First-principles data

- LiAgAl2Se4 (I-4): HISS θ_D^el 256.9 K
- Zr3Ni4Ge2Si2 (Immm): PBEsol θ_D^el 520.2 K
- YZrN2 (P4/mmm): r2SCAN θ_D^el 675.4 K
- Al7PSb6 (I-4m2): HSE06 θ_D^el 318.9 K
- In2GaSb3 (C2/m), ordered C2/m structure: PET-MAD-S 1.6 (machine-learned potential) θ_D^el 206.0 K
- GaAl7P2As6 (Pm): PET-OMAD-S (machine-learned potential) θ_D^el 378.7 K
- ZnPtF6 (R-3): r2SCAN θ_D^el 295.2 K
- Ga8AsP3Sb4 (C2): PET-OMAD-S (machine-learned potential) θ_D^el 301.4 K
- Cu4AgAl (C2/m): PBEsol θ_D^el 318.2 K
- PbZn2O3 (Immm): vdW-DF-cx θ_D^el 367.5 K
- Co2Sn3Pb (Fmm2): r2SCAN θ_D^el 285.7 K
- Hf5C4N (Immm): PBEsol θ_D^el 562.9 K
- InAl2Ga2N3As2 (Cm): SevenNet-l3i5 (machine-learned potential) θ_D^el 358.8 K
- Co2AlGe (Fm-3m): BEEF-vdW θ_D^el 469.5 K
- BaSc2Al2O7 (P63/m), at 4.5 GPa: r2SCAN θ_D^el 588.4 K
- In3GaAs2Sb2 (Pmm2): PET-OMat-S (machine-learned potential) θ_D^el 213.9 K
- dicobalt carbide (Pbcn): r2SCAN θ_D^el 556.7 K
- hcp ruthenium (P6_3/mmc): GFN1-xTB (tight binding) θ_D^el 478.8 K [measured: Debye temperature = 600 K (hexagonal)]
- Na2Sb2SeS3 (R-3m): PET-OMAD-S (machine-learned potential) θ_D^el 276.2 K
- MgCdHgS3 (C222_1): SG4 θ_D^el 210.0 K
- AuAg4In (Cmmm): r2SCAN θ_D^el 197.2 K
- SnC2Si13 (P-42m): PBEsol θ_D^el 573.7 K
- Pb2Sn3O8 (C2/m), lattice parameters set to Ca2Sn3O8 values: r2SCAN θ_D^el 255.7 K
- TaCoPtAl5 (Pmm2): r2SCAN θ_D^el 440.6 K
- Ag7Pt (C2/m): r2SCAN θ_D^el 223.6 K
- Ca2MnS3 (P-3m1), lattice parameters set to Ca2MgS3 values: PBEsol θ_D^el 418.6 K
- La4Au3Ag (Pmm2): PBEsol θ_D^el 127.1 K
- Cu2InSn (Pmmn), orthorhombic Pmmn starting cell: PBEsol θ_D^el 258.9 K
- CsSrP (P4/nmm): r2SCAN θ_D^el 156.5 K
- Cd4HgS4Te (Imm2): PBEsol θ_D^el 189.2 K
- Sr2AsBr (R-3m): HSE06 θ_D^el 212.2 K
- Nb2Al (I4/mmm), lattice parameters set to Nb2In values: PBEsol θ_D^el 318.5 K